r2SCAN+rVV10 run on cesium strontium chloride (P4/mbm) finished: field gradient Vzz (Cs) = 6.87 ×10²¹ V/m², field gradient's asymmetry (Cs) = 0.60, quadrupole coupling size (Cs) = 0.570 MHz, highest NQR line (Cs) = 0.118 MHz, field gradient Vzz (Sr) = 1.02 ×10²¹ V/m², field gradient's asymmetry (Sr) = 0.00